| crystal | symmetry | functional | result |
|---|---|---|---|
| Rb(NH$_3$)$_2$I | #15 | r2SCAN+rVV10 | average Rb Bader charge 0.84 e; average N Bader charge -1.17 e; average H Bader charge 0.38 e; average I Bader charge -0.77 e |
| Ca$_2$CuAl$_4$Ge$_2$ | #139 | DFT-r2SCAN | absorptive part ε$_2$ of the interband dielectric function averaged from 800 to 2500 nm 12 |
| BaSr$_2$Ga$_2$Ge$_2$ | #71 | DFT-r2SCAN | single-crystal elastic constant C44 31.2 GPa; single-crystal elastic constant C55 29.3 GPa; single-crystal elastic constant C66 36.9 GPa |
| Na$_2$CrO$_4$ (sodium chromate) | #63 | DFT-r2SCAN | Cr 3d electron count per atom (filled states) 3.9; centre of gravity of the occupied Cr 3d states with respect to the top of the valence band -3.49 eV; O 2p electron count per atom (filled states) 4.8; centre of gravity of the occupied O 2p states with respect to the top of the valence band -1.84 eV |